Computed values

Hf0.5Zr0.5O2 + 6.25 at.% Sr (cation basis), orthorhombic Pbca, antipolar, with 3.12% of O sites empty to balance the dopant charge, film constrained in plane to the (111) net of the polar phase, biaxially strained by -2%, own lowest-energy orientation, alloy modeled by one Hf15Zr15Sr2O62 SQS | r²SCAN+rVV10 (remark: not checked against measurements) | minimum pseudocubic lattice parameter: 4.994 Å | pseudocubic lattice parameter bpc, with apc ≤ bpc ≤ cpc: 5.091 Å | longest pseudocubic axis: 5.236 Å
tetragonal (P42/nmc) HfO2 with Ca on 3.12% of the cation sites, compensating vacancies on 1.56% of the O sites and uncompensated vacancies on 3.12% of the O sites, stress-free, one quasi-random Hf31CaO61 cell | DFT-PBEsol (remark: not checked against measurements; the tetragonal cell is distorted, and is tetragonal only on average) | minimum pseudocubic lattice parameter: 5.056 Å | pseudocubic lattice parameter bpc, with apc ≤ bpc ≤ cpc: 5.065 Å | longest pseudocubic axis: 5.153 Å